Calculated properties

Formula & Space group & Theory & Largest lasting moment of a d shell in the paramagnet [μB] & Largest instantaneous moment of a d shell [μB] & Mass enhancement of the quasiparticles \\
\hline
orthorhombic Mo$_{8}$Nb$_{3}$W & #71 & PBEsol+DMFT & 0.067 & 1.746 & 1.082 \\